Simulation summary

compound; system; method; remark; ¹⁷O quadrupole coupling constant (C_Q) [MHz]
low-density amorphous InGaZnO₄ (4.75 g/cm³); "O atom (bonded to 2 In and 1 Zn; 3.48 Å from the defect) at interstitial H (charge +1; as a hydroxyl; nearest metals Zn at 2.6 Å, Zn at 2.6 Å and In at 3.1 Å)"; LAK on r2SCAN geometries; "such values missed their lab check; a learned potential made the glass"; 4.56